CCSD(T)//ωB97X-D3(BJ) run on homogeneous gas reaction in which MoCl4 oxidatively adds H2 to afford MoH2Cl4 (remark: the same calculation in ωB97M-V missed its lab check on activation energies; part of the path wasn't followed, so the barrier may be higher; its basis overbinds saddles with such heavy atoms, so the barrier is probably too low) finished: singlet TS enthalpy at 298 K with respect to the isolated reactants = 185.1 kJ mol⁻¹
PBEsol run on 4H-carborundum (P6_3mc, #186), Ga–vacancy pair moving on the Si sublattice, path: the lowest for long-range travel within one plane, charge -1 (remark: the pair may not be bound; not checked against measurements) finished: migration barrier Em = 5.46 eV
rev-vdW-DF2 run on α-cristobalite SiO2(101) with a surface NH2 density of 4.9 nm⁻², band of the rock of CH3 bonded to C (the 2nd highest in wavenumber of 4 such; 3 modes per cell) at the reacting site after the step N-H* + Hf(NEtMe)4 → N-Hf(NEtMe)3* + HNEtMe, 1.6 nm² cell (remark: such values missed their lab check in r2SCAN+rVV10; one of several forms of this termination; the product may have lower forms) finished: intensity-weighted band center in the harmonic approximation = 1044 cm^-1
B3LYP-D4/C-PCM run on the first transition state in the aqueous cleavage of the Si-O bond of Si(OH)F2-OSiH3 (a cluster model of SiO2) by OH⁻ with N(CH3)4⁺, 3 further explicit waters, etchant at 1 mol/L, its parts already together, associative path; at this point: Si-O forms and 2 H transfers finished: r(Si–O_leaving) = 1.629 angstrom, unsigned wavenumber of the imaginary mode = 190 cm^-1, internuclear distance of the nascent Si–O bond = 2.253 angstrom, ∠(incoming group···central atom–leaving group) = 83 deg
r2SCAN+rVV10 run on wurtzite Zn0.917Ca0.083O, 180° domain wall, (11-20) wall plane, the armchair inversion boundary, one random arrangement of 240 sites finished: avg. Zn bond length, mid-domain = 1.972 angstrom, avg. Ca bond length, mid-domain = 2.195 angstrom, ⟨d(Zn)⟩ at the DW = 1.971 angstrom, ⟨d(Ca)⟩ at the DW = 2.221 angstrom
harmonic transition-state theory on r2SCAN+rVV10//rev-vdW-DF2 run on dissociation of adsorbed SiF3N(CH3)2 into adsorbed SiF2N(CH3)2 and adsorbed F on the Si-terminated (021) surface of C49-TiSi2 (indexed with a < c < b) (remark: the same calculation in rev-vdW-DF2 missed its lab check on barriers; DFT didn't follow the whole path) finished: log10(k1/s⁻¹), forward step, T = 200 °C = 5.6, log10(k1/s⁻¹), forward step, T = 300 °C = 6.5, log10(k1/s⁻¹), forward step, T = 400 °C = 7.2, log10 of the reverse rate constant in s⁻¹ at 300 °C, per site at unit coverages = 4.6, log10 of the reactive sticking probability at 300 °C = -6.1
r2SCAN-D4//ωB97X-D3(BJ) run on gaseous CH2=CMeCOOMe, name: methyl methacrylate finished: adiabatic ionization potential = 9.03 eV
r2SCAN+rVV10 run on rutile modification of TiO2, (101) film clamped to the lattice of IrO2, space group P21/c, the ideal rutile cell's axes (remark: not checked against measurements) finished: unit-cell edge length a = 4.630 angstrom, lattice constant b = 4.474 angstrom, c-axis lattice constant = 2.959 angstrom, volume per f.u. = 30.65 Å³, max. cell-angle deviation from 90° = 0.4 deg
transition-state theory on r2SCAN+rVV10 run on clean Pt(111), reaction HfCl4 → HfCl3* + Cl* (dissociative adsorption), 1.07 nm² cell (remark: this method missed its lab check on barriers; its electronic state is in doubt) finished: log10 k (s⁻¹) for barrier crossing from the adsorbed state, 100 °C = 8.3, log10 k (s⁻¹) for barrier crossing from the adsorbed state, 200 °C = 9.2, log10 k (s⁻¹) for barrier crossing from the adsorbed state, 300 °C = 9.8, log10 k (s⁻¹) for barrier crossing from the adsorbed state, 400 °C = 10.2
optB88-vdW on rev-vdW-DF2 geometries run on bare TiN(100), ordered monolayer of the thiol C18H38S (R-SH → RS* + ½ H2, R = octadecyl) (remark: this kind of calculation missed its lab check) finished: surface density that minimises the energy per adsorbed molecule (3.2, 3.74 and 4.48 compared) = 4.48 molecules/nm²
PBEsol (partly with r2SCAN force constants) + Boltzmann transport (3- and 4-phonon scattering) run on zinc-blende Ge0.5Si0.5 (F-43m, #216), ordered model (remark: not checked against measurements; the real, disordered material conducts heat much less well) finished: isotopically pure lattice thermal conductivity at room temperature = 148 W m⁻¹ K⁻¹
HSE06 run on stack of SiO2 on relaxed Si0.75Ge0.25(001), interface 2 (remark: one small model of the interface; the alloy is an ordered stand-in; this method missed its lab check) finished: valence band discontinuity, Ev(Si0.75Ge0.25) − Ev(amorphous SiO2) = 4.04 eV, conduction band edge offset between Si0.75Ge0.25 and amorphous SiO2 (positive when the Si0.75Ge0.25 edge is lower) = 2.43 eV
r2SCAN+rVV10 run on amorphous HfO2 with 6.7 OH per nm², reaction OH* + aniline → NHPh* + H2O, 1.19 nm² cell (remark: one patch of a glass that a learned potential made) finished: Bader atomic charge of the Hf atom taking part in the reaction, at the transition state = 2.72 e, Bader atomic charge of the O atom taking part in the reaction, at the transition state = -1.26 e, Bader atomic charge of the N atom taking part in the reaction, at the transition state = -1.33 e, Bader atomic charge of the H atom taking part in the reaction, at the transition state = 0.59 e
HSE06 on r2SCAN geometries run on amorphous InGaZnO4 (cooled at 270 K/ps), O atom (bonded to 2 In and 2 Ga at 1.90 to 2.30 Å), defect-free, quenched sample 1 (remark: such values missed their lab check; a learned potential made the glass) finished: C_Q(¹⁷O) = 1.17 MHz
rev-vdW-DF2//r2SCAN+rVV10 run on a-Si3N4 with 4.3 NH2/nm² and 4.3 NH/nm², reaction Ru(C6H6)(chd) → Ru(C6H6)* + chd (Ru(C6H6)(chd) = (benzene)(1,3-cyclohexadiene)ruthenium) at a full inhibitor layer of acetic acid (bound by AcOH + NH2* → C2H3O2* + NH3; 4.3 per nm²), less one molecule per cell,, 1.16 nm² cell (remark: not checked against measurements; its edge-sharing tetrahedra may be unusually reactive; one patch of a glass that a learned potential made; the slab has a lower form) finished: ΔE_rxn (separated reactants → separated products) = 1.94 eV
transition-state theory on r2SCAN+rVV10 run on amorphous Al2O3 with 7.2 OH per nm², tetrakis(dimethylamido)hafnium adsorbed on a full inhibitor layer of acetic acid (bound by AcOH + OH* → C2H3O2* + H2O; 5.4 per nm²), less one molecule per cell,, 1.11 nm² cell, gas at 10 Pa (remark: not checked against measurements; one patch of a glass that a learned potential made; the reference layer relaxed to a lower form; the slab has a lower form; with estimated vibrations) finished: base-10 logarithm of the equilibrium fractional coverage of the intact adsorbate at 250 °C, without reactions = -9.4
HSE06 on r2SCAN geometries run on non-crystalline In–Ga–Zn oxide with [In]:[Ga]:[Zn] = 1:2:1, O atom (bonded to 1 In and 2 Zn; 2.83 Å from the defect) at an O vacancy holding two H (charge 0; as two H on metals; the missing O was bonded to 1 Ga and 3 Zn; nearest metals Zn at 1.7 Å, Zn at 1.9 Å, Zn at 1.9 Å, Ga at 2.4 Å and In at 3.5 Å) (remark: such values missed their lab check; a learned potential made the glass; includes a lasting rearrangement of the glass) finished: C_Q(¹⁷O) = 3.97 MHz
PBEsol ΔSCF on r2SCAN+rVV10 geometries run on hydroxylated hexagonal La2O3(0001) (10.0 OH/nm²), C atom (in C9H17N2Zr; bonded to H, 2 C and Zr; one of 5 alike) of the adsorbed product of the step O-H* + ZrCp(NMe2)3 → O-Zr(C5H5)(NMe2)2* + HNMe2, coverage 0.83 per nm² (remark: not checked against measurements; one of several forms of this termination; the surface is metastable, as it has a lower form; the product may have lower forms; a little less sure, as it converged slowly) finished: core-level C 1s binding-energy shift (relative to C bonded to H, 2 C and Zr in gaseous ZrCp(NMe2)3) = -1.44 eV
rev-vdW-DF2 on r2SCAN+rVV10 geometries run on Ta single atom on a free-standing 1H-WSe2 monolayer with a single O-for-Se substitution in the top Se layer (remark: the same calculation in r2SCAN+rVV10 missed its lab check; a lower state that displaces an atom of the sheet isn't counted) finished: binding energy at the most stable site, relative to the free atom (positive = bound) = 3.93 eV, ΔE_min (ref. adatom on pristine sheet) = -2.10 eV
r2SCAN run on amorphous indium zinc oxide with an atomic In:Zn ratio of 1:3, Zn atom (bonded to 4 O at 1.97 to 2.03 Å), defect-free, quenched sample 1 (remark: such values missed their lab check; a learned potential made the glass; the sign means little, as η is near 1) finished: ⁶⁷Zn quadrupole coupling constant (C_Q) = 15.2 MHz, electric-field-gradient (EFG) asymmetry η = 0.92
LAK on r2SCAN geometries run on non-crystalline In–Ga–Zn oxide with [In]:[Ga]:[Zn] = 2:1:3, O atom (bonded to 3 In and 1 Zn; 3.75 Å from the defect) at an O vacancy holding two H (charge +2; as one H on metal and a hydroxyl; the missing O was bonded to 1 In and 2 Zn; nearest metals Zn at 1.9 Å, In at 2.2 Å, Zn at 2.4 Å, In at 3.1 Å and Zn at 3.6 Å) (remark: such values missed their lab check; a learned potential made the glass) finished: C_Q(¹⁷O) = -1.95 MHz
HSE06 + Boltzmann transport with a constant mean free path run on lanthanum diiodide (I4/mmm, #139), r2SCAN structure (remark: the same calculation in r2SCAN missed its lab check; without dispersion, so weakly bound layers or chains may lie too far apart; the mean Hall coefficient's sign depends on the scattering that is assumed; so anisotropic that a polycrystal's value can lie far from the mean; numerically unsure, as it hardly conducts in one direction) finished: ordinary low-field Hall coefficient RH for B ∥ a at 295 K (negative for electrons) = 3.60 ×10⁻¹⁰ m³/C, low-field ordinary Hall coefficient RH at 295 K for B ∥ c = 6.34 ×10⁻¹⁰ m³/C, direction-averaged ordinary low-field Hall coefficient RH at 295 K (negative for electrons) = 4.52 ×10⁻¹⁰ m³/C
r2SCAN run on zinc monoxide, Te atom occupying an O lattice site, charge 0 finished: average net Bader charge of 4 zinc atoms at a distance of 2.5 Å from the defect centre = 1.11 e, Bader charge on a single Zn atom at 3.2 Å from the defect centre = 1.29 e, average net Bader charge of 3 oxygen atoms at a distance of 3.3 Å from the defect centre = -1.27 e, average net Bader charge of 7 oxygen atoms at a distance of 3.4 Å from the defect centre = -1.27 e, Bader charge on a single O atom at 5.1 Å from the defect centre = -1.29 e
transition-state theory on ωB97M-V//r2SCAN+rVV10 run on a-TiO2 slab with 4.1 surface OH per nm², aniline adsorbed, 1.46 nm² cell, gas at 10 Pa (remark: not checked against measurements; one patch of a glass that a learned potential made) finished: base-10 logarithm of the equilibrium fractional coverage of the intact adsorbate at 250 °C, without reactions = -1.6
HSE06 ΔSCF run on amorphous La2O3 on amorphous SiO2, O atom (bonded to 2 Si at 1.64 to 1.66 Å and 1 La at 2.78 Å; 0.5 Å into the amorphous SiO2 from the interface) in a stack (remark: atoms' shifts narrowly missed their lab check; one small model of the interface; includes this model's interface dipole) finished: ΔEB(O 1s) referenced to the average line position inside the a-La2O3 layer = 3.70 eV
HSE06 run on elemental silicon, complex formed by C in an interstitial position and H in an interstitial position, charge 0, spin 1/2, about C1 symmetry, nucleus: Si with 1 C at 1.84 Å and 2 Si at 2.28 Å, with the most spin (remark: the isotropic part lacks core polarization) finished: ²⁹Si principal hyperfine coupling constant (smallest in magnitude) = -118 MHz, median-magnitude eigenvalue of A(²⁹Si) = -118 MHz, silicon-29 hyperfine interaction along the principal axis of strongest coupling = -262 MHz
r2SCAN run on tungsten mononitride (Pm-3m, #221), Ag atom occupying a W lattice site, rich limits set by the pure elements or spontaneous vacancies, ignoring other compounds (remark: not checked against measurements) finished: heat of solution of bulk silver at the W-rich limit = 4.65 eV, heat of solution of bulk silver at the N-rich limit = 3.69 eV
LDA run on wurtzite MgO with 2 Be for Mg in 16 formula units, lowest arrangement found, stress-free (remark: not checked against measurements; the wurtzite cell's phonons weren't tested) finished: energy relative to the rock-salt phase = 84.7 meV per formula unit
r2SCAN-D4//ωB97X-D3(BJ) run on gaseous SnClI3, name: chlorotriiodotin (remark: not checked against measurements) finished: first vertical ionization energy = 9.19 eV, adiabatic ionization potential = 9.22 eV, AEA = 2.92 eV
PBEsol run on ZrCd (P4/nmm), r2SCAN structure finished: areal ballistic conductance for transport normal to the (001) plane = 0.369 ×10¹⁵ S/m², areal ballistic conductance for transport normal to the (100) plane = 0.607 ×10¹⁵ S/m², areal ballistic conductance for transport normal to the (110) plane = 0.636 ×10¹⁵ S/m², areal ballistic conductance for transport normal to the (101) plane = 0.597 ×10¹⁵ S/m², areal ballistic conductance for transport normal to the (111) plane = 0.633 ×10¹⁵ S/m²
r2SCAN+rVV10 run on Ru(0001), with a quarter layer of O in hcp hollows (2×2), N atom (in C2H6N; bonded to 2 C, and to 2 Ru of the surface) of the adsorbed product of the step Ti(NMe2)4 → Ti(NMe2)3* + NMe2*, coverage 0.99 per nm² (remark: the product may have lower forms) finished: shortest N–C bond length = 1.46 angstrom, d_max(N–C) = 1.47 angstrom, shortest N–Ru bond length to the surface = 2.10 angstrom, longest N–Ru(surf) bond length = 2.13 angstrom, vertical distance above the highest heavy atom of the adsorbate-free surface = 0.6 angstrom
PBEsol run on the Σ3 (111)[1-10] symmetric tilt grain boundary in bcc W, pulled along its normal at 0 K with the lateral lattice held, 30-site bicrystal 4.5 Å across at its narrowest with boundaries 14 Å apart, 520 eV cutoff, strain counted from the clean bicrystal's length, tension positive (remark: not fully relaxed) finished: stress along the loading direction at 24% strain = 30.3 GPa